compound, space group, system, theory, "near-Fermi-level density of states (DOS, window half-width ≈ 0.4 eV) [states/eV per atom]"
Y2HfRh2, P4/mbm, "neutral Rh vacancy, 30-atom cell", DFT (r2SCAN), 0.758
TiNbC, R3m, "neutral Ti vacancy (V_Ti) (site 1 of 2), cell size N_atoms = 24", mBEEF, 0.568
SrMg4Zn, Pmma, "neutral Sr vacancy (V_Sr), cell size N_atoms = 48", hybrid DFT (HSE06), 0.417
NbPdSi, Pnma, "Pt atom occupying a Pd lattice site (Pt_Pd), substitution level 1/8", MS-B86bl, 0.541